When the (01-12) surface plane of Fe5Ge [P-3m1] is calculated with r2SCAN+rVV10, the E_vac − EF is 4.77 eV.
When Al31Co [Pm-3m] is calculated with r2SCAN meta-GGA, the net magnetic moment μ is 0.00 Bohr magnetons per atom.
When CuSrF4 [I4/mcm] is calculated with r2SCAN meta-GGA, the net magnetic moment μ is 0.00 Bohr magnetons per atom.
When the (101) surface of La3Co4Si4 [Immm] is calculated with r2SCAN meta-GGA, the E_vac − EF is 3.01 eV.
We ran r2SCAN meta-GGA on TaZr3N4 [Pm-3m] and found that its bulk modulus B0 is 283 GPa.
We ran r2SCAN, against HSE06's band edges on the magnesium interstitial (Mg_i) in Ag3SbS4 [Pmn2_1] and found that its depth of the donor charge transition level from the CBM is 0.36 eV and its ionization energy of the deepest defect level, measured from the nearer band edge is 0.44 eV.
We ran r2SCAN+rVV10 on the (11-23) surface of Al3O3N [R-3m] (remark: may be polar) and found that its specific surface energy is 2.71 J/m².
When Ir5FeMg2B2 [P4/mbm] is calculated with r2SCAN meta-GGA, the average volume per atom is 12.8 Å3/atom.
When Ti16Fe12CdCa3O48 [R3] is calculated with r2SCAN+U (remark: the magnetic order is undecided), the highest magnetic moment on any atom is 3.43 Bohr magnetons, the magnetization is 0.67 T and the E(lowest non-FM order) − E(FM) is 0.0 meV per magnetic atom.
We ran r2SCAN meta-GGA on the (102) surface of CuZn2AlSe4 [I-42m] and found that its adsorption energy of the undissociated H2 molecule with the r²SCAN meta-GGA is -0.06 eV.
We ran r2SCAN meta-GGA on a dilute Cu solute in Ru3Rh13 [Amm2] and found that its dissolution energy of copper is 0.04 eV, its solution energy of Cu referenced to its chemical potential at saturation is 0.04 eV, its Cu impurity relaxation volume Ω_rel is -1.3 Å³ and its change in heat of solution ΔH_sol on going from the elemental reference to saturation is 0.00 eV.
We ran r2SCAN meta-GGA on σ-Ta2Al [P42/mnm] and found that its area-averaged γ of the equilibrium crystal shape (ECS) is 2.60 J/m², its dominant facet family's share of the equilibrium crystal shape (ECS) area is 23 %, its flatness of the equilibrium crystal habit is 1.01, its elongation of the equilibrium morphology is 1, its Wadell sphericity of the Wulff polyhedron is 0.98 and its nanoparticle formation energy (size 5 nm) is 0.036 eV atom⁻¹.
When RuLa4 [Pnma] is calculated with r2SCAN+rVV10, the net magnetic moment μ is 0.00 Bohr magnetons per atom.
We ran HSE06 hybrid DFT on Bi2O2(SO4) [C2/c] and found that its formation energy from the elements is -1.34 eV atom⁻¹.
When CdAlSbTe [R3m] is calculated with HSE06 hybrid DFT, the calculated lowest direct bandgap is 1.75 eV and the calculated fundamental gap including spin–orbit effects is 1.49 eV.
We ran r2SCAN meta-GGA on the (131) surface plane of Ga2NiGd [Cmmm] (remark: on (131), next to Gd and Ni) and found that its r2SCAN dissociative adsorption energy of NH3 (adjacent fragments) is -1.37 eV.
When the cobalt interstitial (Co_i) in ilmenite NbLiO3 is calculated with r2SCAN meta-GGA, the interstitial cobalt binding energy is -2.66 eV, the change in cell volume induced by one extra cobalt atom is 10.8 Å³ and the change in total magnetic moment of the cell on adding one Co atom is 1 Bohr magnetons.
We ran r2SCAN+rVV10 on Sn2PbTe3 [P-3m1] and found that its crystallographic density Dx is 7.06 g/cm3, its formation energy with respect to competing phases is 2 meV/atom and its cohesion energy is 3.27 eV atom⁻¹.
We ran HSE06 hybrid DFT on Hf3Ca2O8 [C2/m] and found that its calculated bandgap energy is 5.82 eV.
We ran r2SCAN meta-GGA on Sc12MgCo5 [Immm] and found that its bulk modulus B0 is 70 GPa.
We ran HSE06 hybrid DFT on AlCd2AgS4 [Pmn2_1] and found that its calculated bandgap energy is 2.63 eV.
We ran r2SCAN meta-GGA on In6ScCa [P4/mmm] and found that its average volume per atom is 24.1 Å3/atom.
We ran HSE06 hybrid DFT on MnCa5O6 [C2/m] and found that its calculated lowest direct bandgap is 4.40 eV.
When a neutral vacancy on the selenium sublattice (V_Se) in chalcopyrite AlAgSe2 (Se-rich growth conditions) is calculated with r2SCAN+rVV10, the formation enthalpy is 2.85 eV.